First-principles data

r2SCAN+D3(BJ) predicts that an atomically thin sheet of BiSb₃Se₄Te₂ (#8) (3 layers) has a cleaving energy of 0.31 J m-2.
DFT (r2SCAN) predicts that the La(Nb) defect (12-fold site) in Nb₅Te₄ (#87) (1 in 15) has a substitution energy E_sub of 1.57 eV.
DFT (LDA) gives the neutral Va(O) defect (site 2 of 3) in BiCaO₃ (#15) (40-atom cell, from the pure elements) (remark: doubtful: it includes the strain energy of another functional's geometry) a formation energy E_f of 1.74 eV.
hybrid DFT (HSE06) gives the Te(P) defect (4-fold site) in CuIr₄Y₂P₃ (#115) (1 in 12) (remark: doubtful: it includes the strain energy of another functional's geometry) a substitution energy E_sub of 1.45 eV.
hybrid DFT (HSE06) gives CrRb₂H₅ (#123) (remark: not the ground state) a theoretical largest energy gap near the Fermi level of 3.203 eV, a theoretical energy gap between occupied and unoccupied states of 3.203 eV and a largest on-site spin moment of 2.409 μB.
hybrid DFT (HSE06) predicts that the Al₆Cu₂CoRh(112̄0) surface (#156) (8.1 Å film) (remark: doubtful: it includes the strain energy of another functional's geometry) has a surface energy per unit area of 1.61 J m-2.
DFT (r2SCAN) predicts that the neutral Va(Y) defect in Zn₂AgY₃Mg₃ (#157) (27-atom cell) has a mean density of states in a window of roughly ±0.4 eV centred on EF of 0.764 states/eV per atom.
DFT (LDA) predicts that dihafnium nitride (#164) has a mean density of states in a window of roughly ±0.4 eV centred on EF of 0.689 states/eV per atom.
DFT (r2SCAN) predicts that Au2In2Bi (Cmc21) has a theoretical energy gap of 0.00 eV.
HISS predicts that the AlZn₂PdPt₂Ti₃(010) surface (#38) (12.8 Å film) has a mean density of states in a window of roughly ±0.2 eV centred on EF of 0.421 states/eV per atom.
hybrid DFT (HSE06) gives GaLaCaS₄ (#11) a theoretical energy gap of 2.42 eV.
rev-vdW-DF2 gives Al substituting for Mg (next to 4 Ir and 10 Mg) in Mg6Ir2Ag (P-3m1) (1 in 24) a mean density of states in a window of roughly ±0.4 eV centred on EF of 0.393 states/eV per atom.